Calculated properties

Task: estimate the r2SCAN meta-GGA result for FeRu3Al4 [P4/mmm].
Answer: formation energy -0.61 eV/atom